GGA-PBEsol run on CaCoCu2 in R3m finished: elastic constant C12 = 64.86 GPa, elastic constant C13 = 18.35 GPa, elastic constant C33 = 104.8 GPa, elastic constant C44 = 14.83 GPa, maximum site-projected spin moment = 1.000 Bohr magnetons, Hill-averaged Poisson ratio = 0.289